Calculated properties

1. gas-phase ion-pair formation e⁻ + Sn(iPr) → Sn⁻ + iPr⁺ + e⁻: ωB97M-V//ωB97X-D3(BJ) (remark: not checked against measurements) thermodynamic threshold (T = 0 K) 7.97 eV
2. gaseous SnF, name: tin monofluoride: binary-encounter-Bethe (BEB) theory on Hartree-Fock orbitals with an ωB97M-V threshold (remark: not checked against measurements) energy of the electron-impact ionisation cross-section maximum 64 eV
3. monoclinic ZrO2 in P21/c, Te on O's site, on the O site with 4 Zr neighbours at a mean 2.21 Å, net spin 1 μB at charge +5 and 0 μB at charge +4, in a metastable form at charge +4: DFT-HSE06 (remark: it has rearranged away from the named sites; one charge is never the lowest (negative U); an unsure charge correction; the host also self-traps holes; such energies were too low in their lab check) vertical optical emission energy, defect to valence band, charge +4 before capture 0.44 eV, E_abs for hole photoemission to the valence band from q = +5 (vertical) 2.24 eV
4. dissociation of adsorbed Ni(CO)₃ into adsorbed Ni(CO)₂ and CO on Ni/Si-terminated NiSi(010) (lattice parameters b < a < c): harmonic transition-state theory on r2SCAN+rVV10//rev-vdW-DF2 (remark: the same calculation in rev-vdW-DF2 missed its lab check on barriers) log10 of the forward rate constant in s⁻¹ at 200 °C 11.4, log10 of the forward rate constant in s⁻¹ at 300 °C 11.7, log10 of the forward rate constant in s⁻¹ at 400 °C 11.9, log10 kb (s⁻¹ per site, unit coverages) at 300 °C 8.3
5. clean W(110), reaction PhSH → S* + C6H5* + H* (in which further bonds part too; PhSH = benzenethiol), 1.13 nm² supercell: rev-vdW-DF2//r2SCAN+rVV10 (remark: r2SCAN+rVV10 missed its lab check on barriers; a lower path may exist) transition-state energy relative to the adsorbed state 0.37 eV, ΔETS (vs. separated reactants) -2.97 eV
6. an isolated pair of neutral Mg and Cu atoms, lowest electronic state found, head-on collision, by centre-of-mass energy: scalar-relativistic LDA (remark: not checked against measurements) classical turning point at 1000 eV 0.4391 angstrom, classical turning point at 3000 eV 0.2906 angstrom
7. outward transport of chlorine atoms at the RuAl (100) facet terminated by aluminum, 1.4 Cl/nm², most stable site at 2.15–4.3 Å depth → most stable site at depth ≤ 2.15 Å: RPBE + harmonic transition-state theory on rescaled rev-vdW-DF2 geometries and vibrations (remark: not checked against measurements; the saddle leads to a state with a displaced host atom) log10 k (k in s⁻¹) at 200 °C 5.6, log10 k (k in s⁻¹) at 300 °C 6.9, log10 k (k in s⁻¹) at 400 °C 7.8
8. diffusion of the interstitial C along the (112)[1-10] symmetric tilt grain boundary in C11b WSi2: DFT-r2SCAN (remark: not checked against measurements) migration activation energy Ea,m parallel to [11̄0] 1.51 eV, migration activation energy Ea,m parallel to [111̄] 1.41 eV, migration barrier along the easiest direction, referenced to bulk 0.53 eV, migration barrier in the easiest direction minus the bulk's, plus the segregation energy -1.76 eV
9. trigonal SiO₂ in P3₁21, α-quartz, under hydrostatic tension: DFT-r2SCAN length of the most stretched Si–O bond at 0% mean linear strain 1.617 angstrom, length of the most stretched Si–O bond at 0.8% mean linear strain 1.617 angstrom, length of the most stretched Si–O bond at 2% mean linear strain 1.617 angstrom, length of the most stretched Si–O bond at 3% mean linear strain 1.617 angstrom, length of the most stretched Si–O bond at 3.5% mean linear strain 1.617 angstrom, length of the most stretched Si–O bond at 3.8% mean linear strain 1.619 angstrom
10. AlN(0001) with θ(NH₂) = 0.75 and θ(NH₃) = 0.25 per top-layer Al atom, bis(2,4-dimethylpentadienyl)ruthenium adsorbed, surface cell area 1.00 nm², p = 10 Pa: transition-state theory on r2SCAN+rVV10 (remark: not checked against measurements; the polar slab has an unscreened field) lg θeq for molecular adsorption at 250 °C, with no reactions considered -7.2
11. the aqueous cleavage of the Ge-Sn bond of GeH3-SnH3 (a cluster model of GeSn) by HF, 3 further explicit waters, etchant at 1 mol/L, an alternative to the lowest path found, direct path with no adduct: ωB97M-V/SMD//B3LYP-D4 (remark: this method missed its lab check; rough, as a constrained structure stands in for a saddle) free energy of activation ΔG_act (25 °C, max. rise from reactants or any prior minimum) 147.8 kJ/mol
12. (413) twin plane boundary in C11b-phase MoSi₂: DFT-r2SCAN nearest-neighbor Mo-Mo distance (shortest) 2.99 angstrom, minimum Mo-Si distance 2.46 angstrom, nearest-neighbor Si-Si distance (shortest) 2.34 angstrom
13. Cl⁺ fragment ion production via e⁻ + SiCl(NCO) → Si(NCO) + Cl⁺ + 2e⁻ in the gas phase: r2SCAN-D4//ωB97X-D3(BJ) (remark: not checked against measurements) thermodynamic threshold (T = 0 K) 17.44 eV
14. In₂O₃ in the amorphous phase, O atom (bonded to 3 In at 2.14 to 2.15 Å), sample 1, generated by quenching, no defect introduced: LAK on r2SCAN geometries (remark: such values missed their lab check; a learned potential made the glass) electric quadrupole coupling constant C_Q of the O-17 nucleus 3.53 MHz
15. amorphous mixed oxide of indium, gallium and zinc in the atomic proportions 1:1:4, O atom (bonded to 2 In and 2 Zn at 1.95 to 2.22 Å), sample 3, generated by quenching, no defect introduced: DFT-r2SCAN (remark: such values missed their lab check; a learned potential made the glass) electric quadrupole coupling constant C_Q of the O-17 nucleus -2.01 MHz, EFG tensor asymmetry 0.53
16. atomic O adsorbed on Ru(0001) precovered with 1.3 PhEt per nm², 1.59 nm² cell, PhEt: ethylbenzene: rev-vdW-DF2 (remark: this method missed its lab check on clean surfaces; the clean surface's cell may differ in width) adsorption energy penalty vs. the clean surface (positive = weaker binding) -0.03 eV